Simulation summary

We ran DFT (r2SCAN) on rhombohedral As1 Hg2 I1 (11-20) (R3m) (film 6.7 angstroms in thickness) and found that its theoretical smallest direct gap is 1.872 eV.
We ran DFT (PBE) on rock-salt PbTe (001) (Fm-3m) (film 19.3 angstroms in thickness) and found that its ionization energy is 4.54 eV. In experiments on PbTe (Fm-3m), the ionisation energy is 5 eV (photoemission threshold).
We ran DFT (PBEsol) on the (100) surface of NaCuSe (P4/nmm) (10.1 Å film) and found that its ionization energy is 3.50 eV.
We ran DFT (LDA) on Pt at the Cu position (Pt_Cu) in theta-CuGa2 (1 of 8 replaced) and found that its substitution energy is -1.22 eV.
When trigonal C2 N1 Nb1 Zr2 (P-3m1) is calculated with PET-OMAD-S (machine-learned potential), the formation energy is -1.24 eV per atom.
When a free-standing 2D crystal of Al2 S1 Se1 is calculated with hybrid DFT (HSE06), the theoretical band gap is 2.59 eV.
When Nb at the Mo position (Nb_Mo) in hexagonal Mo1 S2 Te2 W1 (P-6m2) (1 of 4 replaced) is calculated with DFT (LDA) (remark: doubtful: it includes the strain energy of another functional's geometry), the substitution energy is -1.34 eV.
We ran PET-OMat-S (machine-learned potential) on Ni2GeSi (Pmn21) and found that its volume is 12.9 Å³ per atom.
When Bi2ScSbS3Te3 (Cm) is calculated with optB88-vdW, the hole mass (harmonic mean over directions) is 0.259 m_e, the shear modulus (Hill average) is 19.33 GPa, the Young's modulus (Hill average) is 48.03 GPa, the highest zone-centre vibration of the computed cell is 239.2 cm⁻¹ and the energy of mixing from Bi2Sb2S3Te3 and Bi2Sc2S3Te3 in the Cm structure is -12.68 meV/atom.
We ran PW91 on D0c Pt3Al (101) (film 8.9 angstroms in thickness) (remark: doubtful: it includes the strain energy of another functional's geometry) and found that its surface energy is 1.62 J/m².
We ran DFT (PBEsol) on P substituting for Ge in Ca4SiGe (P4/mmm) (1 in 4) and found that its lattice constant a is 4.997 Å, its lattice constant c is 7.069 Å, its mean distance from the doped site to its 8 nearest neighbours is 3.071 Å and its change in volume per atom is -1.894 %.
When tetragonal B1 Ca3 N3 (110) (P4/mmm) (film 5.0 angstroms in thickness) is calculated with DFT (PBE), the electron affinity is 1.29 eV.
When Zr substituting for Nb (site 3 of 3) in TaNbCN (Pm) (1 in 6) is calculated with DFT (PBEsol), the lattice constant a is 4.424 Å, the lattice constant b is 4.438 Å, the lattice constant c is 6.987 Å, the mean distance from the doped site to its 6 nearest neighbours is 2.242 Å and the change in volume per atom is 0.939 %.
When monoclinic Pd1 Pt1 Si2 (Pm) is calculated with DFT (PBEsol), the density of states within about 0.4 eV of the Fermi level is 0.251 states/eV per atom.
When the (11-20) surface of SnCdTe2 (R-3m) (6.5 Å film) is calculated with DFT (PBEsol), the mean distance to the nearest neighbour is 2.900 Å, the distance between the film's outermost nuclei is 4.498 Å and the shortest distance between two atoms is 2.834 Å.
We ran PET-OMat-S (machine-learned potential) on B27 TiSi (001) (film 7.4 angstroms in thickness) and found that its surface energy is 2.32 J/m².